When the reaction [C2H3O2]* + Mo(C6H6)2 → [C2H3O2]Mo(C6H6)* + C6H6 at a full inhibitor layer of acetic acid (bound by AcOH + OH* → C2H3O2* + H2O; 3.4 per nm²) on amorphous SiO2 with 4.1 OH per nm² (1.45 nm² cell, gas at 10 Pa) is calculated with transition-state theory on rev-vdW-DF2//r2SCAN+rVV10 (remark: not checked against measurements; a structure isn't fully relaxed; from a constrained structure, not a true saddle; one patch of a glass that a learned potential made; the slab has a lower form; with estimated vibrations), the log10 of the site-normalised net rate (s⁻¹) at 150 °C, parallel reactions not considered is -16.7, the log10 of the site-normalised net rate (s⁻¹) at 250 °C, parallel reactions not considered is -13.6 and the log10 of the site-normalised net rate (s⁻¹) at 350 °C, parallel reactions not considered is -11.5.
We ran r2SCAN+rVV10 on the reaction N-H* + SiMe3(NMe2) → N-SiMe3* + HNMe2 (SiMe3(NMe2) = (dimethylamino)trimethylsilane) on β-Si₃N₄(0001) (surface groups per nm²: 6.0 Si-H, 6.0 NH) (1.50 nm² cell) (remark: this method missed its lab check on barriers) and found that its Ea from the adsorbed state is 2.06 eV and its apparent activation energy relative to the separated reactants is 1.50 eV.